r²SCAN gives Pb$_2$PdF$_6$ (lead palladium fluoride) (Cmce) a m*$_{DOS}$ (electrons) of 2.7 m_0, an electron effective density of states (Nc) at room temperature of 1.1e+20 cm^-3, a spacing of the two lowest CBs of 0.00 eV, a hole effective mass m$_p$* of 30 m_0, a m*$_{DOS}$,h of 21 m_0 and an effective density of states at the valence band edge at room temperature of 2.5e+21 cm^-3.
r2SCAN+U gives Tl$_2$CdMoF$_6$ (thallium cadmium molybdenum fluoride) (Fm$\bar{3}$m) a heat of formation of -2.2 eV atom⁻¹.
r²SCAN gives the Y-Ag-Ga compound Y$_3$Ag$_2$Ga (P$\bar{3}$m1) a mean net atomic charge of Y from Bader analysis of 1.57 e, a mean net atomic charge of Ag from Bader analysis of -1.52 e and a mean net atomic charge of Ga from Bader analysis of -1.67 e.
r²SCAN gives BaCoRuAs$_2$ (barium cobalt ruthenium arsenide) (I$\bar{4}$m2) a mean atomic volume of 21 Å3/atom.
r²SCAN gives RbCrP$_2$S$_7$ (C2) an electron effective mass m$_e$* along the b direction of 1.7 m_0, an electron effective mass in a direction tilted 12 degrees from the perpendicular to the ab plane of 25 m_0 and a m$_e$* at 12° from a of 50 m_0.
r²SCAN predicts that the Hf-Zr-Nb compound HfZr$_{14}$Nb (Amm2) has a plasma frequency of 3.69 eV, a Fermi velocity v$_F$ (rms) of 3.50 ×10⁵ m/s, an interconnect figure of merit ρλ of 14.4 ×10⁻¹⁶ Ω m², a plasma frequency along the direction where it is lowest of 3.46 eV, a maximum Drude plasma frequency of 3.80 eV and a figure of merit ρλ along the optimal transport axis of 13.9 ×10⁻¹⁶ Ω m².
r2SCAN+rVV10 gives C15H18N4O3 (P21) an electron band mass of 48.00 m_0.
r2SCAN+rVV10 shifted to the HSE06 gap predicts that FeIn$_2$TeSe$_3$ (P1) has a calculated absorption onset relative to the band gap of 0.01 eV, a direct absorption edge (α = 10 μm⁻¹) of 2.82 eV, an α at 589 nm (direct transitions only) of 3.2 per μm and a theoretical maximum power conversion efficiency of a 0.5 μm thick solar cell from direct absorption of 22.2 %.
r²SCAN predicts that Ce$_2$NiN$_2$ (cerium nickel nitride) (I4/mmm) has a 450 nm reflectance of 39 %, a 550 nm reflectance of 48 %, a 633 nm reflectance of 47 % and a 650 nm reflectance of 46 %.
r2SCAN+rVV10 gives Na$_5$SbS$_4$Br$_2$ (Amm2) an electron effective mass m$_e$* along the a direction of 0.84 m_0, an electron effective mass m$_e$* along the b direction of 1.4 m_0 and an effective mass of electrons along the crystallographic c axis of 2.4 m_0.
r²SCAN gives the Au-Ga compound Au$_4$Ga$_3$ (I4/mmm) an Au 5d PDOS at E$_F$ (states/eV/Au atom) of 0.063, a Ga 4s PDOS at E$_F$ (states/eV/Ga atom) of 0.098 and a Ga 4p PDOS at E$_F$ (states/eV/Ga atom) of 0.22.
r²SCAN predicts that Pd$_5$ZnP (palladium zinc phosphide) (P4/mmm) has a 450 nm reflectance of 59 %, a 550 nm reflectance of 59 %, a 633 nm reflectance of 61 % and a 650 nm reflectance of 61 %.